cubic C (Fd-3m, No. 227), substitutional palladium, charge state +1, 1 unpaired electron, free-carrier scattering neglected by PBEsol (partly with r2SCAN force constants) + T-matrix and Boltzmann transport (remark: the same calculation in r2SCAN missed its lab check on dopants that give free carriers; leaves out scattering by the defect's spin or reorientation; rough, as it's largely extrapolated to long waves; rough, as its spin state depends on the k-points) → k<sub>L</sub> (300 K, defect conc. 1e21 cm⁻³) 71.3 W/(m·K)
reduced-density amorphous InGaZnO<sub>4</sub> (ρ = 5.53 g cm⁻³), O atom (bonded to 2 In and 1 Zn; 3.60 Å from the defect) at an O vacancy holding two H (charge 0; as two H on metals; the missing O was bonded to 2 In and 1 Zn; nearest metals In at 2.0 Å, Zn at 2.1 Å, In at 2.1 Å, Zn at 3.6 Å and Zn at 3.6 Å) by r2SCAN (remark: such values missed their lab check; a learned potential made the glass) → NQCC C_Q for ¹⁷O 5.22 MHz, quadrupole asymmetry parameter η 0.49
monoclinic HfO<sub>2</sub> (P2<sub>1</sub>/c, No. 14), boron substituting for oxygen, Wyckoff position 4e, coordinated by 3 Hf and 1 O at an average distance of 2.19 Å by DD-RSH-CAM → closest boron–oxygen distance, charge state +5 1.41 angstrom, magnitude of the B displacement from its lattice site for defect charge +5 2.23 angstrom, closest boron–oxygen distance, charge state +3 1.47 angstrom, magnitude of the B displacement from its lattice site for defect charge +3 1.38 angstrom, closest boron–oxygen distance, charge state +1 1.54 angstrom, magnitude of the B displacement from its lattice site for defect charge +1 1.37 angstrom
diamond cubic Si, substitutional silver, charge state +1, free-carrier scattering neglected by r2SCAN + T-matrix and Boltzmann transport (remark: this method missed its lab check on dopants that give free carriers; may not be converged in the phonon mesh; rough, as it's largely extrapolated to long waves; rough, as its electronic state depends on the k-points; sensitive to a small gap between the defect's levels) → k<sub>L</sub> (300 K, defect conc. 1e21 cm⁻³) 11.0 W/(m·K)
cubic Al<sub>3</sub>Sc (Pm-3m, No. 221), gallium diffusing by the vacancy mechanism, substituting for Al, as a complex with a vacant Al site by RPBE on r2SCAN geometries (remark: the same calculation in r2SCAN missed its lab check) → activation energy for diffusion with a frozen-in vacancy concentration 0.89 eV
the gas-phase dissociation IrOF → IrF + O by PBE0-D3(BJ)//ωB97X-D3(BJ) (remark: not checked against measurements; includes a large, rough spin-orbit shift) → D_0 5.63 eV
zircon-type HfSiO<sub>4</sub>, silicon-site vacancy, charge -1, spin 1/2, about C1 symmetry, nucleus: Hf with 8 O at 1.95 to 2.36 Å, 4.26 Å from the atom with the most spin by r2SCAN on HSE06 geometries (remark: the isotropic part lacks core polarization) → A<sub>iso</sub>(¹⁷⁷Hf) 8.12 MHz, ¹⁷⁷Hf anisotropic hyperfine parameter b (A∥ = a + 2b) 0.72 MHz
clean Ru(0001), ordered monolayer of the carboxylic acid C12H24O3 (R-COOH → RCOO* + ½ H2, R = 11-hydroxyundecyl), areal density 4.54 nm⁻², 2-molecule supercell by r2SCAN+rVV10 on rev-vdW-DF2 geometries (remark: this kind of calculation missed its lab check; such changes were mostly too negative) → work function difference (coated minus uncoated) -1.90 eV